Simulation summary

compound  space group  case  functional  calculated minimum vertical band gap [eV]
Ge₃Si₃N₈  R3  uniaxially strained by -3.6% along [0001]  HSE06@PBE  4.622
MgCd₄Zn₃O₈  Pm  uniaxially strained by -2.4% along [001]  DFT (r2SCAN)  0.711